Simulation summary

r2SCAN ΔSCF run on gallium zinc oxide (amorphous, 5 Ga per 1 Zn), Zn atom (neighbours O at 1.89, 1.92, 1.98 and 2.01 Å; nearest metal Ga at 2.86 Å), non-defective cell, melt-quench realization 5 (remark: not checked against measurements; a learned potential made the glass) finished: Zn 2p binding energy relative to the average for zinc in the defect-free film = 0.04 eV